Computed values

When SiGe:Al (F-43m, N_Al = 8.7×10²⁰ cm⁻³, 3.7% of Ge sites) (ordered alloy, neutral dopants in a periodic supercell, undoped r2SCAN lattice parameters, without SOC) is calculated with LAK on r2SCAN geometries (remark: not checked against measurements), the conduction valley offset ΔE_L from the band edge (undoped host) is 0.451 eV and the doping-induced change in the conduction valley offset E_L − E_c is 0.012 eV. We ran LAK on r2SCAN geometries on SiGe:Ga (F-43m, N_Ga = 3.7×10²⁰ cm⁻³, 1.56% of Si sites) (ordered alloy, neutral dopants in a periodic supercell, undoped r2SCAN lattice parameters, without SOC) (remark: not checked against measurements) and found that its conduction valley offset ΔE_L from the band edge (undoped host) is 0.451 eV and its doping-induced change in the conduction valley offset E_L − E_c is -0.004 eV.